{"formula": "V_Nb in a-NbN", "case": "averaged over the different sites", "xc": "PBEsol on r2SCAN geometries", "remark": "not checked against measurements; a learned potential made the glass; sites were chosen for an easy hop of the host's atom", "activation barrier for an adjacent Nb atom to fill the vacancy [eV]": 1.54}